Simulation summary

monoclinic ZnAg3 (C2/m), (010) face, 5.7 Å thin film by LDA => D(E) averaged from about 0.2 eV below to about 0.2 eV above EF 0.312 states/eV per atom
monoclinic CdAg4SrO4 (C2), neutral O vacancy (V(O)) (4-fold site), simulation box of 30 atoms by PBE => average nearest-neighbor outward relaxation at the defect site -0.204 angstrom, maximum host-atom displacement 0.421 angstrom
monoclinic PbSi3Sn4 (Cm) by PBEsol => E_form 0.20 eV/atom
tetragonal Li3PS4 (I-42m) by PBEsol0 => calculated Eg^dir 4.702 eV